{"formula": "PbAs2O6", "sg": "#162", "xc": "HSE", "calculated band-gap energy [eV]": 3.43}
{"formula": "β-TaNO", "case": "(001) surface, 7.6 Å thin film", "xc": "DFT-LDA", "ionisation energy [eV]": 7.20}
{"formula": "AlB2-type ZrB2", "sg": "#191", "case": "N_i⁰ defect, in the boron-rich limit, using a cell of 24 atoms", "xc": "r²SCAN", "E_form [eV]": 3.55}
{"formula": "KO3Br", "case": "(11-20) film, approximately 12 Å thick, with Se on the outermost O sites", "xc": "PBEsol+D3", "calculated Eg^dir [eV]": 2.355}
{"formula": "PbSiGe2", "sg": "#160", "case": "V_Pb⁰ defect, vs. pure elements, 28 atoms/cell", "xc": "MS2", "remark": "doubtful: it includes the strain energy of another functional's geometry", "E_form [eV]": 0.38}
{"formula": "In2NP", "sg": "#160", "case": "(11-20) surface, 3.8 Å thin film", "xc": "r²SCAN", "ionisation energy [eV]": 5.61}
{"formula": "Mg2CdCl6", "sg": "#162", "xc": "PBE0", "remark": "doubtful: it includes the strain energy of another functional's geometry", "mixing enthalpy with respect to P-3m1 MgCl2 and P-3m1 CdCl2 [meV per atom]": 6.392}
{"formula": "TaCo2Ag", "sg": "#123", "case": "vanadium-for-Ta substitution, with 25% vanadium", "xc": "optB86b-vdW", "electronic DOS in a window of about ±0.4 eV centered on the Fermi energy [states/eV per atom]": 0.654}